When Pd3Ge [Fm-3m] is calculated with GGA-PBEsol, the formation energy is -0.34 eV/atom. We ran WC on tetragonal In$_2$TiZn [P4/mmm] and found that its elastic constant C13 is 61.12 GPa, its elastic constant C33 is 169.6 GPa, its elastic constant C44 is 60.30 GPa, its Poisson's ratio (Hill average) is 0.249, its longitudinal speed of sound in a polycrystal is 4.762 km/s and its transverse speed of sound in a polycrystal is 2.752 km/s. When trigonal Al$_2$Co$_2$Pb [P-3m1] is calculated with GGA-PBEsol, the density of states within about 0.2 eV of the Fermi level is 0.706 states/eV per atom. We ran r²SCAN on Ti3PtO [Pm-3m] (remark: doubtful) and found that its magnetic moment is 0.24 μB/atom. We ran GGA-PBEsol on hexagonal F$_6$K$_2$Zr [P-62m] (remark: doubtful) and found that its hole mass (harmonic mean over directions) is 7.758 m_e. When In<sub>2</sub>GaAlO<sub>6</sub> [Cm] (ε<sub>biax</sub> = +0.5% in the (010) plane) is calculated with r²SCAN, the energy relative to the unstrained cell is 0.376 meV/atom and the mean in-plane stress, positive in tension is 1.452 GPa. When ilmenite-type O$_3$SiZn is calculated with PBEsol+D3, the calculated smallest direct gap is 4.224 eV. When tetragonal Al$_6$CaMn [P4/mmm] is calculated with HSE (remark: doubtful), the spin polarisation near the Fermi level is -25.36 %. When monoclinic Al$_7$P$_6$Sb [Cm] (ε = +1.5% along [010], all other strain components zero) is calculated with LDA, the calculated smallest direct gap is 0.642 eV. We ran r²SCAN on orthorhombic CuNa$_2$S$_4$Sb [Pmm2] and found that its density is 2.989 g/cm³ and its mean distance to the nearest neighbour is 2.467 Å. We ran MACE-MPA-0+D3(BJ) (machine-learned potential) on hexagonal AsGaHRb [P6$_3$mc] and found that its bulk modulus is 33 GPa. We ran r2SCAN+D3(BJ) on trigonal zirconium niobium rhenium sulfide ZrNb₂ReS₈ [P3m1, No. 156] (sheared by +6.75% between the [11̄00] and [112̄0] axes) and found that its mean distance to the nearest neighbour is 2.456 Å, its shortest distance from Zr to its first shell of neighbours is 2.513 Å and its longest distance from Zr to its first shell of neighbours is 2.544 Å. We ran MS0 on monoclinic S$_4$SnTe [P2/m] and found that its calculated smallest direct gap is 1.372 eV. We ran r2SCAN+D3(BJ)+SOC on monoclinic C$_4$Nb$_2$WZr [C2/m] and found that its density of states within about 0.2 eV of the Fermi level is 0.375 states/eV per atom. When Al5P4As [R-3m] is calculated with TM, the formation energy is -0.31 eV/atom. We ran HSE03 on La2Hf2O5Se2 [I4/mmm] (+1.5% biaxial strain in the (001) plane, other dimensions held) and found that its calculated smallest direct gap is 2.780 eV. When monoclinic F$_6$SrW [C2/m] is calculated with GGA-PBEsol, the volume is 14.3 Å³/atom. We ran SevenNet-l3i5+D3(BJ) (machine-learned potential) on rhombohedral SSe$_2$Y$_2$ [R3m] and found that its bulk modulus is 41 GPa. When tetragonal AgCu$_2$GaTe$_4$ [I-42m] (under biaxial strain of +2% in the (001) plane) is calculated with r²SCAN, the strain normal to the (001) plane is -2.803 %. When PbAt2 [R-3m] is calculated with LDA, the volume is 41.6 Å³/atom. When tetragonal NbO$_6$PbSn$_2$ [P4mm] is calculated with r²SCAN, the formation energy is -1.85 eV/atom. We ran LDA on AgCoF4 [Cmmm] and found that its largest spin moment on one atom is 2.651 μB. We ran r²SCAN on hexagonal GePd$_3$SiTi [P-6m2] and found that its volume is 14.9 Å³/atom. We ran MS2 on monoclinic O$_5$SnW [C2] (+1% axial strain in the [010] direction) and found that its calculated smallest direct gap is 2.651 eV.